Calculated properties

## HexSH adsorbed on TiN(111), with a full layer of O in the places of the next N, coverage 0.68 per nm², intact
vdW-DF2 results
remark: the slab relaxes otherwise than in r2SCAN+rVV10; an idealized termination
shortest bond length between an S atom of the adsorbate and an Ti atom of the surface: 2.56 Å